BeP$_2$ (I4$_1$/amd, #141) / DFT-r2SCAN / theoretical band-gap energy: 0.00 eV
Co$_3$AlSi$_5$ (C2/c, #15) / DFT-r2SCAN / theoretical band-gap energy: 0.00 eV
Sc$_2$Te$_3$ (Fddd, #70), without spin polarization / r2SCAN+rVV10 / theoretical band-gap energy: 0.23 eV
KLaTe$_4$ (P4/nbm, #125) / DFT-HSE06 / theoretical band-gap energy: 1.01 eV